DFT-r2SCAN predicts that CaCu3Ge (space group P4mm, no. 99) has a resistivity times mean free path, ρλ (along c) of 7.577 10⁻¹⁶ Ω m².
DFT-r2SCAN predicts that MgHf2C (space group R-3m) has a resistivity times mean free path, ρλ (along c) of 29.90 10⁻¹⁶ Ω m².
DFT-r2SCAN gives Sc2C (space group P6_3mc, no. 186) a resistivity times mean free path, ρλ (along c) of 79.75 10⁻¹⁶ Ω m².
DFT-r2SCAN predicts that SrPt3Ga2 (space group P6/mmm) has a resistivity times mean free path, ρλ (along c) of 7.275 10⁻¹⁶ Ω m².
DFT-r2SCAN predicts that CaPdCuP2 (space group I-4m2, no. 119) has a resistivity times mean free path, ρλ (along c) of 17.67 10⁻¹⁶ Ω m².
DFT-PBEsol gives MgMo2Au3 (space group P4/mmm, no. 123) (fixed MgMo2Rh3 cell) a resistivity times mean free path, ρλ (along c) of 21.92 10⁻¹⁶ Ω m².
DFT-PBEsol gives SrAgLaIn (space group P4mm, no. 99) (fixed SrMgLaIn cell) a resistivity times mean free path, ρλ (along c) of 39.45 10⁻¹⁶ Ω m².
DFT-PBEsol gives CaY2Pt3 (space group P4/mmm, no. 123) (fixed CaSc2Pt3 cell) a resistivity times mean free path, ρλ (along c) of 9.885 10⁻¹⁶ Ω m².
DFT-r2SCAN predicts that Y2HfP3 (space group I4/mmm, no. 139) has a resistivity times mean free path, ρλ (along c) of 20.47 10⁻¹⁶ Ω m².
DFT-r2SCAN predicts that Sc2Cd2C (space group R-3m, no. 166) has a resistivity times mean free path, ρλ (along c) of 19.20 10⁻¹⁶ Ω m².
DFT-r2SCAN predicts that CaPdAlSi2 (space group I-4m2, no. 119) has a resistivity times mean free path, ρλ (along c) of 23.46 10⁻¹⁶ Ω m².
DFT-r2SCAN predicts that ordered In0.75Ga0.25 (space group I4/mmm, no. 139) has a resistivity times mean free path, ρλ (along c) of 7.111 10⁻¹⁶ Ω m².
DFT-r2SCAN gives ordered TiCuIn0.5Ga0.5 (space group P-6m2, no. 187) (fixed Ti2Pd2InGa cell) a resistivity times mean free path, ρλ (along c) of 5.130 10⁻¹⁶ Ω m².
DFT-r2SCAN predicts that LaAu2ZnSi (space group I-4m2, no. 119) (fixed LaAu2ZnAl cell) has a resistivity times mean free path, ρλ (along c) of 25.32 10⁻¹⁶ Ω m².
DFT-r2SCAN gives TiPd4 (space group I4/m, no. 87) a resistivity times mean free path, ρλ (along c) of 12.90 10⁻¹⁶ Ω m².
DFT-PBEsol predicts that CaAgSi3 (space group I4mm, no. 107) has a resistivity times mean free path, ρλ (along c) of 54.15 10⁻¹⁶ Ω m².